Q: What does PBEsol give for a H_i (q = 0) center in ScZn12 (C2/m, #12) (zinc-rich, 26 atoms/cell)?
A: The energy of formation is 0.57 eV.

Q: What does r2SCAN give for a V_Se (q = 0) center in antifluorite Li2Se (Fm-3m, #225) (selenium-rich, 48 atoms/cell) (remark: doubtful: it includes the strain energy of another functional's geometry)?
A: The energy of formation is 5.10 eV.

Task: estimate the r2SCAN result for a Se_Te (q = 0) center (5-fold site) in Y4SeSTe4 (Imm2, #44) (30-atom simulation cell, with respect to the elemental phases).
Answer: energy of formation -0.49 eV

Task: estimate the PBEsol result for a neutral N interstitial in Zr3CN2 (P-3m1) (36-atom cell, from the pure elements).
Answer: energy of formation 2.23 eV

Task: estimate the PBE result for an In_i (q = 0) center in InGaZnO4 (R3m, #160) (28-atom supercell, +0.8% in-plane biaxial strain, (0001)-oriented in the ordered crystal's frame, pure-element reservoirs).
Answer: energy of formation 4.98 eV

Task: estimate the r2SCAN result for a Si_Ge (q = 0) center (site 3 of 7) in SiGe7 (P3m1, #156) (silicon-rich, 72 atoms/cell) (remark: doubtful: it includes the strain energy of another functional's geometry).
Answer: energy of formation 0.02 eV

Task: estimate the SevenNet-0 (machine-learned potential) result for a Si_Co (q = 0) center in CoNiSi4 (P4/mmm, #123) (biaxially strained by -1% in the (001) plane, supercell of 24 atoms, pure-element chemical potentials).
Answer: energy of formation 2.84 eV

Task: estimate the LDA result for a neutral Zr vacancy in ZrN (P63/mmc) (36-atom cell, N-rich) (remark: doubtful: it includes the strain energy of another functional's geometry).
Answer: energy of formation 0.42 eV